Computed values

| compound | case | method | remark | log10 of the forward rate constant in s⁻¹ at 200 °C | log10 of the forward rate constant in s⁻¹ at 300 °C | log10 of the forward rate constant in s⁻¹ at 400 °C |
|---|---|---|---|---|---|---|
| loss of one H atom from adsorbed (CH₃)₂NNH₂ to the Mo(110) surface, leaving CH₃N(CH₂)NH₂* and H*, at a PF₃ precoverage of 3.6 per nm² | periodic surface cell of 1.12 square nanometres | harmonic transition-state theory on r²SCAN+rVV10//rev-vdW-DF2 | the same calculation in rev-vdW-DF2 missed its lab check on clean surfaces' barriers; may be too fast, as any rise to the separated fragments isn't counted | 7.1 | 8.1 | 8.8 |
| the reaction Rh(Me-amd)(CO)2* → Rh(CH3NC(CH3)NCH2)(CO)2* + H* on Rh(111) precovered with 7.6 CO per nm² | 1.57 nm² cell, Me-amd: N,N'-dimethylacetamidinate | harmonic transition-state theory on r²SCAN+rVV10//rev-vdW-DF2 | the same calculation in rev-vdW-DF2 missed its lab check on clean surfaces' barriers; the slab's lower magnetic state isn't used; may be too fast, as any rise to the separated fragments isn't counted | 9.1 | 10.2 | 10.9 |
| the reaction Ru(EtCp)(dmpd)* → Ru(EtCp)* + dmpd* on Ru(10-15) precovered with 5.9 NH per nm² | 1.69 nm² cell, dmpd: 2,4-dimethylpentadienyl | harmonic transition-state theory on RPBE//rev-vdW-DF2 | the layer rearranges into a higher form than its reference, and a lower one may exist; the search may have missed a lower arrangement of the layer; may be too fast, as any rise to the separated fragments isn't counted; the reactant is unbound in this method, so this means little | 5.8 | 7.0 | 7.9 |